OH-terminated amorphous HfO2 (6.7 OH nm⁻²), reaction [C4H9S]* + Y(MeCp)3 → MeCp* + [C4H9S]Y(MeCp)2 (Y(MeCp)3 = tris(methylcyclopentadienyl)yttrium) at a full inhibitor layer of butanethiol (bound by BuSH + OH* → C4H9S* + H2O; 3.3 per nm²), 1.19 nm² periodic slab model by HSE06-D3(BJ)//r2SCAN+rVV10 (remark: not checked against measurements; crowded by its periodic images; from a constrained structure, not a true saddle; one patch of a glass that a learned potential made) => surface reaction barrier starting from the adsorbed state 1.35 eV
clean TiN(100), reaction ZnEt2 → ZnEt* + Et* (ZnEt2 = diethylzinc) at a full inhibitor layer of butanethiol (bound by BuSH → C4H9S* + ½ H2; 5.6 per nm²), less one molecule per cell,, 1.78 nm² periodic slab model by rev-vdW-DF2//r2SCAN+rVV10 (remark: not checked against measurements; other bonds change too; the inhibitors move aside, over an unknown barrier; the reference layer relaxed to a lower form) => reaction energy from the separated reactants to the adsorbed products 0.17 eV
methylated amorphous SiO2 (a model of SiOCH), with 2.8 Si-CH3 and 1.4 OH per nm², carrying the product of O-H* + MoCp2H2 → O-MoH2(C5H5)* + CpH, H2 adsorbed, 1.45 nm² cell by r2SCAN+rVV10 (remark: one patch of a glass that a learned potential made; the slab may have a lower form) => dipole moment change per cell upon adsorption (positive end outward = positive) 0.05 e Å, ZPVE contribution to the adsorption energy 0.17 eV, entropy change on adsorption (harmonic approximation, 250 °C, 1 bar) -126 J/(mol K)
bare W(110) slab, reaction Zr(NMe2)4 → Zr(NMe2)3* + NMe2* (Zr(NMe2)4 = tetrakis(dimethylamido)zirconium) at a full inhibitor layer of aniline (bound by aniline → C6H6N* + ½ H2; 2.7 per nm²), surface cell area 1.48 nm², p = 10 Pa by transition-state theory on rev-vdW-DF2//r2SCAN+rVV10 (remark: not checked against measurements; an unconfirmed saddle; the product can fall back, so it assumes a further step that takes 1 s; with estimated vibrations) => log10 of the net rate per site in s⁻¹ at 150 °C, ignoring competing reactions -22.4, log10 of the net rate per site in s⁻¹ at 250 °C, ignoring competing reactions -19.4, log10 of the net rate per site in s⁻¹ at 350 °C, ignoring competing reactions -18.4
bare Ru(0001) slab, reaction Ru(tmm)(CO)3 → C7H5O3Ru* + H* (by C-H scission; Ru(tmm)(CO)3 = tricarbonyl(trimethylenemethane)ruthenium) at a full inhibitor layer of acetone (bound by acetone → C3H5O* + ½ H2; 4.4 per nm²), less one molecule per cell,, 1.57 nm² periodic slab model by optB88-vdW//r2SCAN+rVV10 (remark: not checked against measurements; no path to this product was searched; the inhibitors move aside, over an unknown barrier) => reaction energy from the separated reactants to the adsorbed products -2.02 eV